Ta₂NbVIr₄Ge₄ in I-42m, (103) face
functional: r²SCAN
surface formation energy: 2.55 J m-2

KBaBiUO7 in Imma, (110) surface
functional: r²SCAN
remark: may be polar
surface formation energy: 0.88 J m-2